crystal & space group & system & theory & true stress at 27.5% elongation [GPa] & true stress at 30% elongation [GPa] & true stress at 32.5% elongation [GPa] & true stress at 35% elongation [GPa] & true stress at 37.5% elongation [GPa] & true stress at 40% elongation [GPa] \\
\hline
silica & P3$_1$21, No. 152 & α-quartz phase, tensile loading in the [10-10] direction, remaining stresses relaxed to zero & DFT (PBEsol) & 40.4 & 45.1 & 49.4 & 53.8 & 57.8 & 61.5 \\